DFT results

Task: estimate the RPBE//rev-vdW-DF2 result for the Ru(CH2C(CH)CH2)(CO)3/Ru(10-11) adsorption system (remark: the same calculation in rev-vdW-DF2 missed its lab check).
Answer: ΔE_form (ref. Ru(s), CH4(g), H2O(g), H2(g)) 8.95 eV